* CsBeBr3 (C2/m), neutral cesium-site vacancy (V_{Cs}), 40-atom cell: r2SCAN average outward breathing displacement of the defect's nearest neighbours 0.017 Å, largest displacement magnitude among host-lattice atoms 0.165 Å
* Ag2Cu2In (R-3m), (10-11) surface, 10.0 Å film: r2SCAN mean distance to the closest neighbouring atom 2.599 Å, slab thickness d between the centres of the outermost atoms 9.062 Å, shortest nearest-neighbor distance 2.387 Å
* Rh8Pd (I4/mmm), (110) surface, 11.4 Å film: MVS work function 5.00 eV
* InGaSeS (Ima2): PBEsol enthalpy of formation -0.50 eV per atom
* NaZn2AlSeS3 (Cm): HSE06 enthalpy of formation -1.07 eV per atom
* melilite-type distrontium magnesium disilicate, lutetium dopant on a strontium site (Lu_{Sr}), 1 in 8: PBEsol+D3(BJ) (remark: doubtful: it includes the strain energy of another functional's geometry) substitution energy 2.05 eV
* In2S3 (indium sulphide) (Cmc2_1), isolated sheet, 2 layers: PET-OMat-S+D3(BJ) (machine-learned potential) cleavage energy Ecl 0.33 J/m²
* YScRhPt(1 1 0) surface (P4mm), 7.0 Å film: PBEsol (remark: doubtful) density of states N(E) averaged over approximately EF ± 0.2 eV 0.679 states/eV per atom
* Ba2VO4(0 0 1) surface (I4/mmm), 19.9 Å film: HSE06 largest local magnetic moment (spin contribution) 0.977 μ_B
* RbNaCd2Bi2 (P4mm): r2SCAN average volume per atom 34.4 Å^3/atom
* MoPt2Si2Ge(1 1 0) surface (Pmc2_1), 9.8 Å film: r2SCAN work function 4.81 eV
* Mg2CdZn2S5(1 0 0) surface (I-4m2), 3.9 Å film: HSEsol theoretical lowest direct bandgap 3.648 eV
* Hf2RuRh (Fm-3m), (110) surface, 6.8 Å film: r2SCAN work function 4.27 eV
* Ca3MnNiO6 (R-3c), neutral manganese-site vacancy (V_{Mn}), 44-atom cell: r2SCAN (remark: not the ground state) total spin magnetic moment of the cell 21 μ_B, largest local magnetic moment (spin contribution) 2.574 μ_B
* MgCd4S3Se2(11-20) surface (R3m), 8.3 Å film: MS0 theoretical lowest direct bandgap 2.149 eV
* ZrTaAlC (P63mc): PBEsol density of states N(E) averaged over approximately EF ± 0.4 eV 0.325 states/eV per atom, Voigt–Reuss–Hill shear modulus 116.5 GPa, Hill Young's modulus EH 284.0 GPa, C11 324.5 GPa, C12 86.31 GPa, C13 104.0 GPa